{"compound": "La5Ge2Si", "space_group": "I4/mcm", "method": "r²SCAN", "Si magnetic moment [Bohr magnetons]": -0.04}
{"compound": "Mn1 O4 Rh1", "space_group": "P2_1/c, no. 14", "method": "r2SCAN+U", "Mn magnetic moment [Bohr magnetons]": 2.61, "Rh magnetic moment [Bohr magnetons]": -0.46}
{"compound": "Bi1 Mn2 O6 Sr1", "space_group": "Cm, no. 8", "method": "r2SCAN+U", "Mn magnetic moment [Bohr magnetons]": 3.12}
{"compound": "Co4 Fe1 Pt5", "space_group": "Pmmm, no. 47", "method": "r²SCAN", "Fe magnetic moment [Bohr magnetons]": 3.34}
{"compound": "Ce1 Ga1 Mn2 O6", "space_group": "R3, no. 146", "method": "r2SCAN+U", "Ce magnetic moment [Bohr magnetons]": 0.81}
{"compound": "Br6 Cs1 Pu1 Y1", "space_group": "P-31c, no. 163", "method": "r2SCAN+U", "Y magnetic moment [Bohr magnetons]": 0.04, "Pu magnetic moment [Bohr magnetons]": 5.55}
{"compound": "CsK2CeI6", "space_group": "R3", "method": "r2SCAN+U", "Ce magnetic moment [Bohr magnetons]": 1.03}
{"compound": "C10H12Cl4MnN2", "space_group": "P-1, no. 2", "method": "r2SCAN+rVV10", "Mn magnetic moment [Bohr magnetons]": 4.23}
{"compound": "G-phase Ti6Co7Al16", "method": "r²SCAN", "Ti magnetic moment [Bohr magnetons]": 0.31}
{"compound": "HfCoNiPt", "space_group": "Pmmm", "method": "r²SCAN", "Hf magnetic moment [Bohr magnetons]": -0.15, "Co magnetic moment [Bohr magnetons]": 1.07, "Ni magnetic moment [Bohr magnetons]": 0.22, "Pt magnetic moment [Bohr magnetons]": 0.05}
{"compound": "Cs1 F2 Pu1 Se1", "space_group": "Cmcm, no. 63", "method": "r2SCAN+rVV10", "Pu magnetic moment [Bohr magnetons]": 4.20, "Se magnetic moment [Bohr magnetons]": -0.08}
{"compound": "Fe8Co2Ga", "space_group": "C2/m", "method": "r²SCAN", "Co magnetic moment [Bohr magnetons]": 2.00, "Ga magnetic moment [Bohr magnetons]": -0.12}
{"compound": "Au1 Ba8 Zn2", "space_group": "C2/m, no. 12", "method": "r²SCAN", "Zn magnetic moment [Bohr magnetons]": -0.12}
{"compound": "Fe1 In2 Pt9", "space_group": "P4/mmm, no. 123", "method": "r²SCAN", "Fe magnetic moment [Bohr magnetons]": 3.62}
{"compound": "Ag3 Pd12 Rh1", "space_group": "P4/mmm, no. 123", "method": "r²SCAN", "Rh magnetic moment [Bohr magnetons]": 1.38}
{"compound": "Ca1 Co1 Li3 N3", "space_group": "R-3, no. 148", "method": "r²SCAN", "Ca magnetic moment [Bohr magnetons]": 0.04, "Co magnetic moment [Bohr magnetons]": 2.27, "N magnetic moment [Bohr magnetons]": 0.33}
{"compound": "MgTiCuIn", "space_group": "P4mm", "method": "r²SCAN", "Ti magnetic moment [Bohr magnetons]": 0.72, "Cu magnetic moment [Bohr magnetons]": 0.05}
{"compound": "Zr2FeNi", "space_group": "Amm2", "method": "r²SCAN", "Fe magnetic moment [Bohr magnetons]": 2.20}
{"compound": "Pd2 Pt6 Rh1", "space_group": "C2/m, no. 12", "method": "r²SCAN", "Rh magnetic moment [Bohr magnetons]": 1.26, "Pd magnetic moment [Bohr magnetons]": 0.44}
{"compound": "Cu5 Ni1 Pd4", "space_group": "P4/mmm, no. 123", "method": "r²SCAN", "Ni magnetic moment [Bohr magnetons]": 0.67}
{"compound": "O5 Pa1 Pb1 V1", "space_group": "C2/c, no. 15", "method": "r²SCAN", "Pa magnetic moment [Bohr magnetons]": 0.10, "V magnetic moment [Bohr magnetons]": 1.36}
{"compound": "Cr1 Ga1 Ge1 O6", "space_group": "P4_2nm, no. 102", "method": "r2SCAN+U", "Cr magnetic moment [Bohr magnetons]": 1.20}
{"compound": "Ag3 Br2 Cl6 Tc1", "space_group": "C2/m, no. 12", "method": "r2SCAN+rVV10", "Tc magnetic moment [Bohr magnetons]": 1.86, "Br magnetic moment [Bohr magnetons]": -0.09}
{"compound": "Al1 Fe2", "space_group": "P-3m1, no. 164", "method": "r²SCAN", "Fe magnetic moment [Bohr magnetons]": 2.55, "Al magnetic moment [Bohr magnetons]": -0.09}